## La4Te3 [R-3m]
HSE06 results
near-Fermi-level density of states (DOS, window half-width ≈ 0.2 eV): 0.531 states/eV per atom

## kesterite ZnCu₂SiS₄
PBEsol results
formation energy from the elements: -0.60 eV atom⁻¹

## Ta2HfSiC4 [P3m1], on the lattice of Ta2TiSiC4
PBEsol results
elastic stiffness coefficient c33: 221.8 GPa
elastic stiffness coefficient c44: 47.18 GPa
polycrystalline Poisson's ratio ν (Hill average): 0.410
polycrystalline longitudinal sound velocity: 5.336 km s⁻¹
polycrystalline shear wave velocity: 2.082 km s⁻¹
elastic-constant Debye temperature TD: 301.2 K

## MgY2 [I4/mmm]
r2SCAN+rVV10 results
average volume per atom: 29.4 Å3/atom